Computed values

gaseous YBr, name: yttrium monobromide / binary-encounter-Bethe (BEB) theory on G0W0 levels//ωB97X-D3(BJ) (remark: not checked against measurements) / total electron impact ionisation cross-section at 8 eV: 1.07 Å² / total electron impact ionisation cross-section at 10 eV: 2.29 Å² / total electron impact ionisation cross-section at 12 eV: 3.63 Å² / total electron impact ionisation cross-section at 15 eV: 5.78 Å² / total electron impact ionisation cross-section at 20 eV: 8.13 Å² / total electron impact ionisation cross-section at 30 eV: 10.2 Å²
gaseous Ga(C5Me5)Me2, name: dimethyl(pentamethylcyclopentadienyl)gallium / binary-encounter-Bethe (BEB) theory on G0W0 levels//ωB97X-D3(BJ) (remark: not checked against measurements) / total electron impact ionisation cross-section at 8 eV: 0.220 Å² / total electron impact ionisation cross-section at 10 eV: 1.26 Å² / total electron impact ionisation cross-section at 12 eV: 2.66 Å² / total electron impact ionisation cross-section at 15 eV: 6.43 Å² / total electron impact ionisation cross-section at 20 eV: 14.9 Å² / total electron impact ionisation cross-section at 30 eV: 26.7 Å²